Formula & Space group & Method & Modulus of elasticity in shear [GPa] & Elastic modulus [GPa] & experiment \\
\hline
Cu2Ta4O11 & C2/c & r2SCAN & 44 & 124 & - \\
MnAlO$_{2}$ & R$\bar{3}$m, #166 & r2SCAN & 109 & 272 & - \\
SbSe & P$\bar{3}$m1, #164 & r2SCAN+D4 & 20 & 49 & - \\
B2O3 & Cc & r2SCAN & 168 & 389 & B2O3 (amorphous): shear modulus 6.9 GPa, Young's modulus 17 GPa \\
Ca$_{9}$C$_{2}$Sb$_{2}$Te & P$\bar{3}$m1, #164 & r2SCAN & 34 & 80 & - \\
Cu$_{3}$TiO$_{4}$ & C2/m, #12 & r2SCAN+U & 37 & 100 & - \\
HfFe$_{2}$Co$_{2}$Al$_{8}$ & C2/m, #12 & r2SCAN & 98 & 238 & - \\
CsAgI$_{2}$ & C2/c, #15 & r2SCAN & 3 & 8 & - \\
MnMo$_{2}$O$_{4}$ & Fd$\bar{3}$m, #227 & r2SCAN+U & 38 & 105 & - \\
Ti3VFe4Sb4 & I-42m & r2SCAN & 63 & 156 & - \\
Mg$_{3}$VO$_{4}$ & Pm$\bar{3}$m, #221 & r2SCAN+U & 128 & 307 & - \\
Y2HgS4 & I-4m2 & r2SCAN+rVV10 & 25 & 68 & - \\